Computed values

We ran MACE-MPA-0 (machine-learned potential) on Cu3CoSe4 (#215) and found that its bulk modulus is 26 GPa. We ran rVV10 on LiMgCl2Br (#11) and found that its bulk modulus is 22 GPa. When Ti4Mn4Co4SnGe3 (P-43m) is calculated with MACE-MPA-0 (machine-learned potential), the bulk modulus is 162 GPa. When Tl2LiMnH6 (#164) is calculated with MACE-MPA-0 (machine-learned potential), the bulk modulus is 15 GPa. When Nb2V3Al (#166) is calculated with PET-MAD-S 1.6 (machine-learned potential), the bulk modulus is 142 GPa. We ran PBEsol on MgHfNi2Bi2 (I-42d) and found that its bulk modulus is 98 GPa. When CdHg4S2Se3 (#8) is calculated with Stillinger-Weber (force field), the bulk modulus is 57 GPa. We ran PBEsol on NaMgCuF6 (#149) and found that its bulk modulus is 42 GPa. We ran PET-OMat-S (machine-learned potential) on La2Y2Zn3Ga (#160) and found that its bulk modulus is 50 GPa. We ran PET-MAD-S 1.6+D3(BJ) (machine-learned potential) on Sb6S2Te7 (C2/m) and found that its bulk modulus is 27 GPa. We ran MACE-MPA-0 (machine-learned potential) on Ir2Rh2Zn2AlIn (P-42m) and found that its bulk modulus is 179 GPa. When In2Se5 (C2/m) is calculated with SevenNet-l3i5+D3(BJ) (machine-learned potential), the bulk modulus is 20 GPa.